First-principles data

Compound  Case  Functional  Remark  Result
non-crystalline In-Zn oxide of metal composition In:Zn = 1:2  O atom (of a hydroxyl; neighbours Zn at 2.05 Å (which has 4 O), Zn at 2.12 Å (4 O), In at 2.25 Å (6 O); H at 0.971 Å; 0.97 Å from the defect) at interstitial H (charge +1; as a hydroxyl; nearest metals Zn at 2.4 Å, Zn at 2.5 Å, In at 2.7 Å, In at 2.7 Å and Zn at 3.0 Å)  r2SCAN  not checked against measurements; a learned potential made the glass; without the cell's charged background, about 0.2 eV higher per unit of positive charge; with the core hole its sign may differ  O 1s binding energy shift without final-state effects, relative to the O average in the defect-free film 1.23 eV; O 1s binding energy shift in the initial-state approximation, relative to the same atom without the defect 1.75 eV
alpha-quartz SiO2  pair made of an arsenic-on-silicon substitution and an aluminum-on-silicon substitution, spin magnetic moments of 0 and 1 μB in charge states 0 and -1, respectively  r2SCAN + one-dimensional multiphonon theory with HSE06 coupling  one charge is never the lowest (negative U); the carrier changes its orbital on the way; other routes probably dominate; such values missed their lab check badly, and real capture can be far faster  hole-capture cross section of the -1 charge state at room temperature, direct multiphonon process 5.9e-20 cm²